| Crystal | Symmetry | Method | Remark | Energy relative to the Cc structure [meV/atom] |
|---|---|---|---|---|
| low quartz (silica) | - | LAK | doubtful: it includes the strain energy of another functional's geometry | -12.90 |
| zinc-blende SiGe | - | Tersoff (force field) | - | 1.50 |
| tetragonal LiAsSe2 | P4/mmm, tetragonal | r2SCAN+D3(BJ) | doubtful: it includes the strain energy of another functional's geometry | 119.5 |